Simulation summary

In₃TlTe₅ (No. 155), temperature: 300 / Boltzmann equation in r2SCAN+rVV10 / average κ_lat (r2SCAN+vdW, 300 K): 0.40 W/(m·K) / smallest principal value of the lattice thermal conductivity tensor at 300 K from the Boltzmann transport equation with r²SCAN: 0.36 W/(m·K) / κL anisotropy (max/min) at 300 K from the r²SCAN phonon BTE: 1.38 / average phonon broadening relative to mode frequency at 300 K from the BTE with the r2SCAN functional: 2.25 % / proportion of κL due to wave-like phonon tunnelling at 300 K (Boltzmann equation, r2SCAN): 24.46 %
1T-TaSe₂ (No. 164) / DFT-LDA / mass density: 9.19 g/cc / decomposition energy (negative if stable): 22 meV/atom / total density of states (TDOS) at EF: 0.47 per eV per atom [experiment: density = 8.569 g/cm³ (1T)]
AuAg₂Ge₂Si₃P₆ (No. 121), temperature: 900, bands: hse06, carriers: holes, doping: 19 / AMSET without the carriers' screening of phonons (r2SCAN's bands fitted to HSE06's, with spin-orbit coupling) / Seebeck coefficient calculated with AMSET at 900 K and a hole concentration of 10¹⁹ cm⁻³: 480 uV/K
SnAl₂CdSb₄ (No. 82) / HSE06 hybrid DFT / calculated band gap Eg: 0.69 eV
PuNbO5 (C2/m) / r2SCAN meta-GGA / cell volume per atom: 15.9 Å³/atom
NiPSe₃ (No. 12) / Boltzmann equation in r2SCAN+rVV10 / proportion of κL due to wave-like phonon tunnelling at 300 K (Boltzmann equation, r2SCAN): 1.68 % / average frequency-normalised phonon broadening at 300 K from r2SCAN including dispersion interactions: 1.0 %
RbLi2I2Br (Imm2) / r2SCAN meta-GGA / mass density: 3.33 g/cc / decomposition energy (negative if stable): 23 meV/atom / cohesive energy (E_coh): 2.89 eV atom⁻¹
La₂CaBaO₂F₆ (No. 99) / HSE06 hybrid DFT / calculated band gap Eg: 5.67 eV
Ba₂C₆N (No. 164) / r2SCAN meta-GGA / ratio of the second-largest to the largest principal plasma energy: 1 / total solar absorptance of a smooth, flat surface: 63 % / light transmittance τv of a layer of thickness 200 nm under daylight illumination: 4 % / plasmonic quality factor −ε1/ε2 at 555 nm: 0.00 / spectral reflectance at 555 nm: 12 % / 555 nm reflectivity contrast between light polarizations: 1 points
Al₄CuAs₃Te₂ (No. 119), temperature: 300 / r2SCAN meta-GGA / r2SCAN BTE lattice thermal conductivity along c at 300 K: 7.20 W/(m·K)
AlCuOSe (No. 129) / r2SCAN meta-GGA / mass density: 5.68 g/cc / decomposition energy (negative if stable): 447 meV/atom / cohesive energy (E_coh): 4.44 eV atom⁻¹ / total density of states (TDOS) at EF: 0.22 per eV per atom
beta-As₂Te₃ (No. 166) / HSE06+D3 / calculated direct band gap: 0.28 eV / mass density: 6.82 g/cc [experiment: As2Te3 (C2/m): band gap = 1.0 eV (298 K); As2Te3 (monoclinic, C2/m): density = 6.25 g/cm³]